Computed values

Zr(10-11) (P6_3/mmc) contact on B6P(10-11) (R-3m) by r2SCAN+rVV10 with HSE06 band edges (remark: this method failed a lab check: a barrier's change between two metals on one substrate) -> E_c − E_F at the interface 0.730 eV, E_F − E_v at the interface 2.47 eV
film of BaO(100) (Fm-3m) on Sm2O2S(0001) (P-3m1), lattice match 3 by r2SCAN+rVV10 with HSE06 band edges (remark: 4f levels left out) -> valence band offset of BaO with respect to Sm2O2S 0.537 eV, conduction band offset of BaO with respect to Sm2O2S -0.169 eV
FeF2(101) (P4_2/mnm)/NiF2(101) (P4_2/mnm) junction by r2SCAN+rVV10 -> W_sep 1.75 J m⁻², shortest distance across the interface 2.01 angstrom, interfacial dipole energy -0.332 eV
Ba5Sb4(001) (Cmce)/BaHBr(001) (P4/nmm) junction by r2SCAN+rVV10 -> W_sep 0.325 J m⁻², shortest distance across the interface 3.28 angstrom, interfacial dipole energy -0.393 eV
film of MgF2(110) (P4_2/mnm) on GaN(110) (F-43m) by r2SCAN+rVV10 with HSE06 band edges -> valence band offset of MgF2 with respect to GaN -4.13 eV, conduction band offset of MgF2 with respect to GaN 2.50 eV
NbPd3(001) (I4/mmm)/NaCl(100) (Fm-3m) junction, lattice match 2 by r2SCAN+rVV10 -> shortest distance across the interface 2.76 angstrom, interfacial dipole energy 1.29 eV
Pnnm RuSb2(010) on Pmc21 ScAlN2(100) [wurtzite (11-20)] by r2SCAN+rVV10 -> W_sep 1.29 J m⁻², shortest distance across the interface 2.14 angstrom, interfacial dipole energy 0.226 eV
Zr3P (I-4), (321) surface by DFT-r2SCAN -> surface energy γ 1.87 J m⁻²
TaN(10-11) (P-62m)/GaN(11-20) (P6_3mc) junction by r2SCAN+rVV10 (remark: this method failed a lab check: work of separation) -> W_sep 2.36 J m⁻²
BiInHf2O8 (#3) by DFT-PBEsol -> shear elastic modulus 62 GPa, elastic modulus 163 GPa
Cu(100) (Fm-3m)/SrHfO3(010) (Pnma) junction by r2SCAN+rVV10 -> shortest distance across the interface 2.02 angstrom, interfacial dipole energy 1.43 eV
V(110) on a BeAl2O4(100) substrate by r2SCAN+rVV10 -> interfacial spacing d 1.54 angstrom
film of GaAs(111)B (F-43m) on SnSe(100) (Pnma) by r2SCAN+rVV10 with HSE06 band edges -> valence band offset of GaAs with respect to SnSe 0.426 eV, conduction band offset of GaAs with respect to SnSe 0.749 eV
junction between In0.125Al0.5Ga0.375N and Al0.375Ga0.625N, strained to GaN (0001) by HSE06+SOC (remark: this method failed a lab check: barrier for holes) -> valence band offset of In0.125Al0.5Ga0.375N with respect to Al0.375Ga0.625N 0.121 eV
junction between In0.5Al0.125Ga0.375As and In0.4375Al0.5625As0.875Sb0.125, strained to InP (001) by HSE06+SOC -> conduction band offset of In0.4375Al0.5625As0.875Sb0.125 with respect to In0.5Al0.125Ga0.375As 0.481 eV, valence band offset of In0.5Al0.125Ga0.375As with respect to In0.4375Al0.5625As0.875Sb0.125 0.0224 eV, calculated energy gap of In0.5Al0.125Ga0.375As 0.825 eV, calculated energy gap of In0.4375Al0.5625As0.875Sb0.125 1.33 eV
ZnCl2(100) (Pna2_1)/CsS(011) (Immm) junction by r2SCAN+rVV10 -> W_sep 0.637 J m⁻², shortest distance across the interface 2.32 angstrom, interfacial dipole energy 3.39 eV